Computed values

Compound & Symmetry & Theory & Result \\
\hline
triclinic C20H12Br2N2 & P-1, no. 2 & r2SCAN+rVV10 & number of 4p electrons per bromine atom in filled states 5.0; mean energy of the filled bromine 4p states measured from the valence band edge -2.47 eV \\
orthorhombic CaAgAu & Pnma, no. 62 & r2SCAN & number of 4d electrons per silver atom in filled states 9.9; normalized first moment of the occupied Ag 4d projected density of states about EF -4.79 eV; number of 5d electrons per gold atom in filled states 9.8; normalized first moment of the occupied Au 5d projected density of states about EF -4.75 eV \\
orthorhombic Tb4Zn5Ge6 & Cmc21, no. 36 & r2SCAN & number of 4p electrons per germanium atom in filled states 3.4; normalized first moment of the occupied Ge 4p projected density of states about EF -2.95 eV \\
Sn2SbTe & I41/amd & r2SCAN+rVV10 & number of 5s electrons per tin atom in filled states 1.7; normalized first moment of the occupied Sn 5s projected density of states about EF -6.62 eV; number of 5p electrons per tin atom in filled states 2.2; number of 5s electrons per antimony atom in filled states 1.6; normalized first moment of the occupied Sb 5s projected density of states about EF -9.24 eV; number of 5p electrons per antimony atom in filled states 3.4 \\
LaYNi4 & F-43m & r2SCAN & number of 5d electrons per lanthanum atom in filled states 2.8; normalized first moment of the occupied La 5d projected density of states about EF -2.69 eV; number of 4f electrons per lanthanum atom in filled states 0.3; normalized first moment of the occupied La 4f projected density of states about EF -1.87 eV; number of 4d electrons per yttrium atom in filled states 2.2; normalized first moment of the occupied Y 4d projected density of states about EF -2.75 eV \\
orthorhombic Ag2Au5Al & Pbam, no. 55 & r2SCAN & number of 4d electrons per silver atom in filled states 9.8; normalized first moment of the occupied Ag 4d projected density of states about EF -4.69 eV; number of 5d electrons per gold atom in filled states 9.7; normalized first moment of the occupied Au 5d projected density of states about EF -4.67 eV; number of 3p electrons per aluminum atom in filled states 2.5; normalized first moment of the occupied Al 3p projected density of states about EF -4.49 eV \\
orthorhombic Ba2AuInTe5 & Cmc21, no. 36 & r2SCAN+rVV10 & number of 5p electrons per indium atom in filled states 1.8; number of 5s electrons per tellurium atom in filled states 1.8; normalized first moment of the occupied Te 5s projected density of states about EF -11.43 eV; number of 5p electrons per tellurium atom in filled states 4.7; normalized first moment of the occupied Te 5p projected density of states about EF -2.89 eV \\
CePrN2 & R-3m & r2SCAN & number of 5d electrons per cerium atom in filled states 1.6; normalized first moment of the occupied Ce 5d projected density of states about EF -2.85 eV; number of 4f electrons per cerium atom in filled states 1.0; normalized first moment of the occupied Ce 4f projected density of states about EF -1.13 eV; number of 5d electrons per praseodymium atom in filled states 1.6; normalized first moment of the occupied Pr 5d projected density of states about EF -2.56 eV \\